DFT results

At the B3LYP-D4/C-PCM with no outer waters level, [Zr(C₄H₃O₆)(OH)₂(H₂O)₂]⁻(aq) (distorted pentagonal bipyramidal, singlet, ligand bound by 1 alcohol O, 1 alcohol OH and 1 carboxyl O, protonated at coordinated alcohol O; ligand, in any protonation state: L-tartrate) shows a bond length from Zr to the ligand's alcohol O of 2.058 Å, a d(Zr–O_carboxyl) of 2.269 Å, a r(Zr–OH), ligand alcohol of 2.493 Å, a minimum Zr–OH bond distance of 2.013 Å, a longest Zr–OH bond length of 2.029 Å and a shortest zirconium–water bond length of 2.287 Å.